| compound | system | theory | remark | formation energy with Fermi level in mid gap [eV] | most stable charge with Fermi level in mid gap [e] |
|---|---|---|---|---|---|
| rutile (TiO2) | tantalum substituting for titanium, chemical potentials referenced to the elemental phases | r2SCAN with HSE06 band edges | not checked against measurements | -0.57 | 1 |
| 4H-SiC | selenium substituting for carbon, 2b site, 4 Si neighbours, mean distance 1.88 Å, μi = μi(elemental phase) | rev-vdW-DF2 with HSE06 band edges | not converged with the cell's size; not checked against measurements | 3.65 | 2 |